With PBE, we obtain for RbSrLaTeO₆ (space group F4̄3m) (-0.8% (111) biaxial strain) (remark: doubtful: the cells may differ in a second way, such as a distortion that only some of them made, so their differences needn't come from the stated change) a computed E_gap of 2.96 eV.
With PBEsol, we obtain for HfZr₃O₈ (space group P4̄m2) (+3.6% uniaxial strain parallel to [001]) a computed E_gap of 4.16 eV.
Calculations on rutile WO₂ with rev-vdW-DF2 yield a computed E_gap of 0.00 eV.
Calculations on Mn₂FeNi (space group P4mm) with PBEsol (remark: doubtful) yield a computed E_gap of 0.00 eV.
As measured, unstrained SiO2 (quartz, P3121) has a band gap of 9.0 eV (approximate). Calculations on α-quartz SiO₂ (space group P3₁21) (+2.25% (0001) biaxial strain) with HSE06@PBE yield a computed E_gap of 7.55 eV.
Experimentally, Ga2S3 (α) has a band gap of 3.42 eV (77 K, transmission and reflectivity). Calculations on Ga₂S₃ (space group R3̄c) with LDA (remark: doubtful: the gap is so narrow that the bands may be crossed or inverted) yield a computed E_gap of 0.07 eV.
With rVV10, we obtain for Ti₄Ta₃VC₈ (space group C2/m) (+1.2% uniaxial strain parallel to [001]) a computed E_gap of 0.00 eV.
Calculations on K3Ag3Bi2 (space group P-6m2) with HSE03 yield a computed E_gap of 0.00 eV.